First-principles data

crystal  symmetry  theory  rms atomic displacement of strontium per Cartesian direction at 0 K [Å]  rms atomic displacement of silicon per Cartesian direction at 0 K [Å]  rms atomic displacement of oxygen per Cartesian direction at 0 K [Å]
SrSi2O5  Cmce  DFT (r2SCAN)  0.040  0.039  0.050